{"compound": "ordered Hf0.25Ti0.75MoN", "space_group": "I4mm, No. 107", "method": "DFT (PBEsol)", "electronic density of states near the Fermi level (within about 0.4 eV) [states/eV per atom]": 0.532, "Voigt–Reuss–Hill shear modulus [GPa]": 142.8, "aggregate Young's modulus Y (VRH) [GPa]": 363.6, "highest Γ-point phonon frequency of the simulation cell [cm^-1]": 662.6, "ΔE_mix vs. P4/nmm HfMoN and P4/nmm TiMoN [meV atom⁻¹]": 19.80, "isotropic Poisson ratio (VRH)": 0.273}
{"compound": "ordered LaZnSi0.75Ge0.25", "space_group": "Imm2, No. 44", "method": "MGGAC", "electronic density of states near the Fermi level (within about 0.4 eV) [states/eV per atom]": 0.563}
{"compound": "B1 Ca1 Si1", "space_group": "P-6m2, No. 187", "method": "r2SCAN meta-GGA", "electronic density of states near the Fermi level (within about 0.4 eV) [states/eV per atom]": 0.291}
{"compound": "Nb5Ru6Pt", "space_group": "C2/m", "system": "Zr substituting for Nb (site 3 of 3), 1 in 10", "method": "r2SCAN meta-GGA", "electronic density of states near the Fermi level (within about 0.4 eV) [states/eV per atom]": 0.641}